With r2SCAN+rVV10, we obtain for the etch step CCl4(g) → CCl3 (on 2 Al) + Cl (on 1 Al), where the CCl3 is held only through its Cl, with no bond from its C to the surface (CCl4 breaking its C-Cl bond) on clean AlN(10-10) surface (lateral cell size: 0.93 nm²) (remark: a far lower form of the product probably exists; charges from the smooth valence density) a total Bader charge of the gas-derived atoms in the adsorbed product state of -0.88 e.